{"formula": "orthorhombic Y₂Zn₃Si", "sg": "Pmm2", "xc": "r2SCAN", "hyperbolic spectral bandwidth Δ(ħω) [eV]": 0.00, "average interband ε₂ between 800 and 2500 nm": 30}
{"formula": "BaAg", "sg": "Pnma", "xc": "r2SCAN", "unscreened plasma frequency [eV]": 2.53, "vF,rms [×10⁵ m/s]": 3.66, "product of electrical resistivity ρ and carrier mean free path λ [×10⁻¹⁶ Ω m²]": 29.9, "ωp,min [eV]": 2.34, "maximum Drude plasma frequency [eV]": 2.77, "ρ0λ along the best axis [×10⁻¹⁶ Ω m²]": 26.0}